monoclinic gallium sesquioxide, lithium–iron complex (Li$_{Ga}$–Fe$_{Ga}$), charge -2, spin 5/2, on the Ga site with 6 O at a mean 2.00 Å and the Ga site with 6 O at a mean 2.00 Å, about C1 symmetry, nucleus: Ga with 4 O at 1.79 to 1.88 Å, 3.23 Å from the atom with the most spin by PBEsol on HSE06 geometries (remark: the isotropic part lacks core polarization) => A$_{iso}$(⁶⁹Ga) 22.5 MHz, b(⁶⁹Ga) (axial hf term, A∥ = a + 2b) 1.46 MHz
gallium mononitride, boron–arsenic complex (B$_{Ga}$–As$_{N}$), charge +1, spin 1/2, about Cs symmetry, nucleus: Ga with 4 N at 1.93 to 2.01 Å, 4.77 Å from the atom with the most spin, mean of 2 alike by PBEsol on HSE06 geometries (remark: the isotropic part lacks core polarization) => A$_{iso}$(⁶⁹Ga) 21.6 MHz, b(⁶⁹Ga) (axial hf term, A∥ = a + 2b) 6.97 MHz